Simulation summary

formula & space group & case & theory & result & lab value \\
\hline
PdNiIn$_{3}$ intermetallic & P$\bar{3}$m1 & (11$\bar{2}$0) face, slab thickness = 8.9 Å & DFT (PBEsol) & work function 4.42 eV & - \\
Fe2Al & I4/mmm & (100) surface, 4.3 Å film & DFT (r2SCAN) & magnetization M 1.90 μB/atom & - \\
CrRh$_{4}$Ga$_{3}$ intermetallic & R$\bar{3}$m & - & vdW-DF2 & DOS within ~0.4 eV of E$_{F}$ 0.519 states/eV per atom; near-E$_{F}$ spin polarization 49.79 %; maximum local spin moment 2.740 Bohr magnetons & - \\
tetragonal scheelite BiVO4 & I41/a & As substituting for V, 1 in 4 & DFT (PBEsol) & substitution energy 3.84 eV & - \\
lanthanum titanium aluminum germanide LaTiAlGe$_{2}$ & I$\bar{4}$m2 & (100) face, slab thickness = 4.1 Å & DFT (r2SCAN) & surface energy σ 1.27 J/m2 & - \\
TiNbMoAl intermetallic & P4mm & Si$_{Al}$ defect, site fraction 1/8 & DFT (r2SCAN) & length of lattice vector a 3.271 Å; c-axis length 6.092 Å; doped-site bond distance d$_{avg}$, averaged over the 14 nearest neighbours 2.964 Å; volumetric strain based on volume per atom -0.676 % & - \\
Ti$_{4}$NiZn intermetallic & P4/mmm & (110) face, slab thickness = 8.4 Å & r2SCAN+rVV10 & DOS within ~0.2 eV of E$_{F}$ 0.835 states/eV per atom; near-E$_{F}$ spin polarization 9.91 %; maximum local spin moment 1.131 Bohr magnetons & - \\
B2 NiMn & - & - & revTPSS & calculated energy band gap 0.00 eV & NiMn (L1_0, P4/mmm): band gap = 0 eV (a metal, no gap) \\